Calculated properties

MoN (space group P63/mmc), (11-20) surface, 7.2 Å film by PBE → E_vac − EF 4.23 eV; vs experimental value: MoN (phase not stated): work function = 5.33 eV (capacitor top electrode material)
(100) NiAgIn4 surface (space group I422, tetragonal), 6.8 Å film by SevenNet-0 (machine-learned potential) → surface energy σ 0.38 J/m²
TaNbN2 (space group Imm2, orthorhombic), Hf_Ta, 1 in 9 by PBE (remark: doubtful) → total spin moment ms of the cell 0.396 μB, maximum local spin moment 0.025 μB
HfSnS4 (space group P-421m, tetragonal) by SevenNet-l3i5 (machine-learned potential) → mean atomic volume 23.3 Å^3/atom